Calculations on an O atom (bonded to 1 Ga and 2 Zn; 2.81 Å from the defect) at an O vacancy (charge 0; the missing O was bonded to 2 Ga and 1 Zn; nearest metals Ga at 2.1 Å, Ga at 2.4 Å, Zn at 2.6 Å, In at 3.6 Å and In at 3.6 Å) in amorphous InGaZnO4 of low density (4.75 g/cm³) with LAK on r2SCAN geometries (remark: such values missed their lab check; a learned potential made the glass) yield a C_Q(¹⁷O) of -4.06 MHz.